First-principles data

hydroxylated wz-ZnO(0001) (5.6 μ-OH nm⁻²), surface Zn atom (bonded to 4 O, and to O of the adsorbate; 1.1 Å below the adsorbate-free surface's top heavy atom; one of 2 alike) beside the adsorbed product of the step OH* + MeOH → OMe* + H2O, coverage 0.92 per nm²
functional: HSE06 ΔSCF on r2SCAN+rVV10 geometries
remark: the slab has an unscreened polarization field; the slab's own field lowers the top's lines by roughly 0.2 eV against the substrate's; its calibration, in a metal, may not carry over; the product may have lower forms
Zn 2p3/2 binding energy (referenced to the vacuum level of the adsorbate-free surface, calibrated to one measured line): 1024.57 eV

bare (111)-oriented palladium surface, Zn atom (in C2H5Zn; bonded to C, and to 3 Pd of the surface) of the adsorbed product of the step ZnEt2 → ZnEt* + Et*, coverage 0.95 per nm²
functional: PBEsol ΔSCF on r2SCAN+rVV10 geometries
remark: its lab check passed, but had no case like this; its calibration, in a metal, may not carry over; the product may have lower forms
Zn 2p3/2 binding energy (referenced to the Fermi level, calibrated to one measured line): 1020.72 eV